DFT results

Within PBEsol ΔSCF on r²SCAN+rVV10 geometries, an O atom (bonded to C; accepting 2 H bonds from O) of intact adsorbed hexafluoroacetylacetone (enol) on hydroxylated (-111) facet of m-HfO2 bearing 2.3 terminal and 2.3 bridging OH groups plus 2.3 adsorbed H2O per nm² (adsorption density 0.76 nm⁻²) (remark: not checked against measurements; at best metastable, as a reacted form is lower; a bond of the surface opens) is found to have a core-level O 1s binding-energy shift relative to O bonded to C in gaseous Hhfac of -2.53 eV.